Compound; Space group; Case; Theory; Remark; Result
Sr6RuIr2O12; C2/m, #12; -; r2SCAN; -; density of states at the Fermi level with spin-orbit coupling 0.21 per eV per atom
Ba3(BO3)As; P63/mmc, #194; C substituting for As; r²SCAN with HSE06 band edges; -; photoluminescence linewidth at room temperature for recombination of a conduction-band electron with the defect in charge state 0 0.40 eV
C10H10CoN4O4; P21/c, #14; -; r²SCAN+rVV10; -; "mean Bader basin volume V_Bader of Co 9.6 Å3; mean Bader basin volume V_Bader of C 8.1 Å3; mean Bader basin volume V_Bader of O 14.3 Å3; mean Bader basin volume V_Bader of N 11.5 Å3; mean Bader basin volume V_Bader of H 5.0 Å3"
β-CdP2; -; -; r²SCAN+SOC; -; undoped conductivity σ along lattice vector c divided by scattering time τ at 900 K 0.00042 ×10¹⁸ per Ω m s
MgCoRh2C; P4/mmm; -; r²SCAN+SOC; -; "C orbital moment for magnetization along the c axis 0.002 Bohr magnetons; orbital magnetic moment of cobalt with spins along the b axis 0.023 Bohr magnetons; orbital magnetic moment of rhodium with spins along the b axis -0.004 Bohr magnetons; orbital magnetic moment of carbon with spins along the b axis -0.003 Bohr magnetons"
K4Ce3InS8; R-3m; -; r²SCAN+rVV10; -; "mean Bader basin volume V_Bader of K 21.1 Å3; mean Bader basin volume V_Bader of Ce 20.3 Å3; mean Bader basin volume V_Bader of In 16.9 Å3; mean Bader basin volume V_Bader of S 33.6 Å3"
Bi (0001) on BN (110) (zinc blende type); -; -; r²SCAN+rVV10; -; equilibrium interfacial distance d_0 3.19 Å
AlAs; -; As vacancy defect; r²SCAN with HSE06 band edges; -; "(2+/+) charge transition level above the VBM 0.25 eV; (2+/+) charge transition level below the CBM 1.84 eV"
KNa2BO3; Pmmn, #59; at T = 300 K; r2SCAN; -; b-axis lattice thermal conductivity 2.5 W m⁻¹ K⁻¹
VRu2Pt; P4/mmm, #123; -; r2SCAN; -; "size of the Ru NMR quadrupolar coupling C_Q 12.6 MHz; highest nuclear quadrupole resonance frequency of ruthenium 3.34 MHz; principal EFG component V_zz at the Pt site -3.66 ×10²¹ V/m²; EFG asymmetry (Pt) 0.00"
La3Ni; Cmcm, #63; -; r2SCAN; -; EFG asymmetry (Ni) 0.19
BaWO4; P21/c; Pm on Ba's site, site 4e at 0.5 0.56 0.85, in the growth that favours it most; r²SCAN with HSE06 band edges; further charges may be stable; "formation energy (charge +1, Fermi level at VBM) -3.17 eV; formation energy (charge 0, Fermi level at VBM) 0.94 eV"